Simulation summary

Task: estimate the a study of an altermagnet's splitting in HSE06 (with r2SCAN's k-mesh correction) result for Tc2CaSrO6 (Pmc21) (remark: from a coarse k-mesh).
Answer: mean altermagnetic spin-splitting energy calculated with the HSE06 hybrid functional 0.017 eV

Task: estimate the a test of r2SCAN+rVV10's magnetic order (no splitting calculated) result for CsNb4Cl11 (Pmma).
Answer: mean altermagnetic spin-splitting energy calculated with the HSE06 hybrid functional 0.000 eV

Task: estimate the a test of r2SCAN+rVV10's magnetic order (no splitting calculated) result for CuTlF3 (I4/mcm).
Answer: mean altermagnetic spin-splitting energy calculated with the HSE06 hybrid functional 0.000 eV

Q: What does HSE06 hybrid DFT give for GaFe3F12 (R-3c)?
A: The mean altermagnetic spin-splitting energy calculated with the HSE06 hybrid functional is 0.000 eV.

Q: What does a test of r2SCAN+U's magnetic order (no splitting calculated) give for TlCoCl3 (thallium cobalt trichloride) (P63/mmc)?
A: The mean altermagnetic spin-splitting energy calculated with the HSE06 hybrid functional is 0.000 eV.

Task: estimate the a study of an altermagnet's splitting in HSE06 (with r2SCAN's k-mesh correction) result for FeCrS3 (R3c).
Answer: mean altermagnetic spin-splitting energy calculated with the HSE06 hybrid functional 0.041 eV

Task: estimate the a test of r2SCAN's magnetic order (no splitting calculated) result for V2CsS2F (P4/mmm).
Answer: mean altermagnetic spin-splitting energy calculated with the HSE06 hybrid functional 0.000 eV

Q: What does a test of r2SCAN+U's magnetic order (no splitting calculated) give for WScO4 (P21/c)?
A: The mean altermagnetic spin-splitting energy calculated with the HSE06 hybrid functional is 0.000 eV.

Q: What does a test of r2SCAN+U's magnetic order (no splitting calculated) give for V2CoO5 (C2/c)?
A: The mean altermagnetic spin-splitting energy calculated with the HSE06 hybrid functional is 0.000 eV.

Task: estimate the a test of r2SCAN's magnetic order (no splitting calculated) result for CoMn2H7 (C2).
Answer: mean altermagnetic spin-splitting energy calculated with the HSE06 hybrid functional 0.000 eV

Q: What does a study of an altermagnet's splitting in HSE06 (with r2SCAN+U's k-mesh correction) give for Mo2TaO6 (P42nm)?
A: The mean altermagnetic spin-splitting energy calculated with the HSE06 hybrid functional is 0.093 eV.

Q: What does a study of an altermagnet's splitting in HSE06 (with r2SCAN's k-mesh correction) give for CoAgSeCl (I212121)?
A: The mean altermagnetic spin-splitting energy calculated with the HSE06 hybrid functional is 0.098 eV.